Task: estimate the r2SCAN meta-GGA result for the Y-Co-Ga compound Y3Co6Ga2 in Im-3m.
Answer: 4p-projected electron count per Ga site in the occupied bands 2.6 and occupied Ga 4p band center relative to the Fermi level -3.06 eV

Task: estimate the r²SCAN+rVV10 result for C6H5BrN2O2 in Pna21.
Answer: 2p-projected electron count per N site in the occupied bands 2.9, barycentre of the filled part of the N 2p band referenced to the valence band edge Ev -6.64 eV, 4p-projected electron count per Br site in the occupied bands 5.0 and barycentre of the filled part of the Br 4p band referenced to the valence band edge Ev -2.71 eV

Q: What does r2SCAN meta-GGA give for InGaHfF6 in C2?
A: The 4p-projected electron count per Ga site in the occupied bands is 0.5, the barycentre of the filled part of the Ga 4p band referenced to the valence band edge Ev is -3.63 eV, the 5d-projected electron count per Hf site in the occupied bands is 1.5, the barycentre of the filled part of the Hf 5d band referenced to the valence band edge Ev is -5.11 eV, the 2p-projected electron count per F site in the occupied bands is 5.6 and the barycentre of the filled part of the F 2p band referenced to the valence band edge Ev is -4.15 eV.

Task: estimate the r2SCAN meta-GGA result for BaLaMg4Pt2 in Amm2.
Answer: 5d-projected electron count per Pt site in the occupied bands 9.4 and occupied Pt 5d band center relative to the Fermi level -3.25 eV

Task: estimate the r2SCAN meta-GGA result for Rb2HPO4 in P21.
Answer: 2p-projected electron count per O site in the occupied bands 5.1 and barycentre of the filled part of the O 2p band referenced to the valence band edge Ev -2.35 eV

Task: estimate the r2SCAN meta-GGA result for the Mg-Pd compound Mg5Pd3 in I4/mcm.
Answer: 4d-projected electron count per Pd site in the occupied bands 9.7 and occupied Pd 4d band center relative to the Fermi level -3.11 eV

Q: What does r²SCAN+rVV10 give for BaPdSe2 in Cmcm?
A: The 5p-projected electron count per Ba site in the occupied bands is 6.0, the barycentre of the filled part of the Ba 5p band referenced to the valence band edge Ev is -12.96 eV, the 4d-projected electron count per Pd site in the occupied bands is 9.0, the barycentre of the filled part of the Pd 4d band referenced to the valence band edge Ev is -2.59 eV, the 4p-projected electron count per Se site in the occupied bands is 4.9 and the barycentre of the filled part of the Se 4p band referenced to the valence band edge Ev is -2.59 eV.

Task: estimate the r2SCAN meta-GGA result for the Eu-Ir compound Eu4Ir in I41/amd.
Answer: 5d-projected electron count per Eu site in the occupied bands 1.4, occupied Eu 5d band center relative to the Fermi level -1.52 eV, 4f-projected electron count per Eu site in the occupied bands 6.8, occupied Eu 4f band center relative to the Fermi level -0.43 eV, 5d-projected electron count per Ir site in the occupied bands 8.1 and occupied Ir 5d band center relative to the Fermi level -2.37 eV

Task: estimate the r2SCAN meta-GGA result for Ca3Ni4Ga4 in I-43m.
Answer: 3d-projected electron count per Ni site in the occupied bands 8.9, occupied Ni 3d band center relative to the Fermi level -1.99 eV, 4s-projected electron count per Ga site in the occupied bands 1.5, occupied Ga 4s band center relative to the Fermi level -6.50 eV, 4p-projected electron count per Ga site in the occupied bands 2.7 and occupied Ga 4p band center relative to the Fermi level -2.43 eV

Task: estimate the r2SCAN meta-GGA result for Ba5Si8O21 in C2/c.
Answer: 5p-projected electron count per Ba site in the occupied bands 5.9, barycentre of the filled part of the Ba 5p band referenced to the valence band edge Ev -10.09 eV, 3p-projected electron count per Si site in the occupied bands 0.9, barycentre of the filled part of the Si 3p band referenced to the valence band edge Ev -4.47 eV, 2p-projected electron count per O site in the occupied bands 5.2 and barycentre of the filled part of the O 2p band referenced to the valence band edge Ev -2.51 eV

Q: What does r2SCAN meta-GGA give for nickel indium germanide (Ni3InGe2) in P6/mmm?
A: The 3d-projected electron count per Ni site in the occupied bands is 8.9, the occupied Ni 3d band center relative to the Fermi level is -2.43 eV, the 5s-projected electron count per In site in the occupied bands is 1.4, the occupied In 5s band center relative to the Fermi level is -6.15 eV, the 5p-projected electron count per In site in the occupied bands is 2.0 and the occupied In 5p band center relative to the Fermi level is -3.93 eV.

Task: estimate the r2SCAN meta-GGA result for cesium barium lead fluoride (Cs3BaPb2F9) in P-3m1.
Answer: 5p-projected electron count per Cs site in the occupied bands 5.9, barycentre of the filled part of the Cs 5p band referenced to the valence band edge Ev -7.69 eV, 5p-projected electron count per Ba site in the occupied bands 5.9, barycentre of the filled part of the Ba 5p band referenced to the valence band edge Ev -10.77 eV, 6s-projected electron count per Pb site in the occupied bands 1.9 and barycentre of the filled part of the Pb 6s band referenced to the valence band edge Ev -5.09 eV

Q: What does r²SCAN+rVV10 give for C12H16N3O2 in C2/c?
A: The 2p-projected electron count per C site in the occupied bands is 2.8, the barycentre of the filled part of the C 2p band referenced to the valence band edge Ev is -5.83 eV, the 1s-projected electron count per H site in the occupied bands is 0.6, the barycentre of the filled part of the H 1s band referenced to the valence band edge Ev is -5.90 eV, the 2p-projected electron count per O site in the occupied bands is 4.5 and the barycentre of the filled part of the O 2p band referenced to the valence band edge Ev is -4.01 eV.

Task: estimate the r²SCAN+rVV10 result for ReK2Br2Cl4 in C2/m.
Answer: 3p-projected electron count per Cl site in the occupied bands 5.5 and barycentre of the filled part of the Cl 3p band referenced to the valence band edge Ev -2.90 eV

Task: estimate the r2SCAN meta-GGA result for the Y-Co-Al compound Y2CoAl3 in R-3m.
Answer: 4d-projected electron count per Y site in the occupied bands 2.2, occupied Y 4d band center relative to the Fermi level -1.91 eV, 3d-projected electron count per Co site in the occupied bands 7.8, occupied Co 3d band center relative to the Fermi level -1.88 eV, 3p-projected electron count per Al site in the occupied bands 2.4 and occupied Al 3p band center relative to the Fermi level -2.81 eV

Task: estimate the r2SCAN meta-GGA result for Sc5MgZn3 in P63/mcm.
Answer: 3d-projected electron count per Sc site in the occupied bands 2.1, occupied Sc 3d band center relative to the Fermi level -1.05 eV, 3d-projected electron count per Zn site in the occupied bands 9.9 and occupied Zn 3d band center relative to the Fermi level -6.92 eV